Simulation summary

1. a-HfO₂ with an OH site density of 6.7 sites/nm², reaction O-H* + HfCp(OMe)3 → O-Hf(OMe)3* + CpH (HfCp(OMe)3 = (cyclopentadienyl)trimethoxohafnium) at a full inhibitor layer of (dimethylamino)trimethylsilane (bound by SiMe3(NMe2) + H* → SiC3H9* + C2H7N; 2.5 per nm²), less one molecule per cell,, 1.19 nm² supercell, gas pressure 10 Pa: transition-state theory on rev-vdW-DF2//r2SCAN+rVV10 (remark: not checked against measurements; one patch of a glass that a learned potential made; with estimated vibrations) Arrhenius activation energy of the reaction from the adsorbed state at 250 °C 0.91 eV, log10 of the forward rate constant from the adsorbed state (s⁻¹) at 250 °C 3.3, base-10 logarithm of the reverse rate coefficient in s⁻¹ at 250 °C -1.3, log10 of the reaction probability per surface collision at 250 °C -8.9